Computed values

At the DFT-PBEsol level, Cd2Zn2SnGeO8 (space group Pmm2) shows a formation energy referenced to the Pmma phases of CdZnSnO4 and CdZnGeO4 of 7.775 meV per atom.